Simulation summary

B1WC predicts that Pb3STeSe (C2/m) (remark: doubtful: it includes the strain energy of another functional's geometry) has a mixing energy relative to Pb3STe2 and Pb3SSe2 in the P-3m1 structure of 13.88 meV per atom.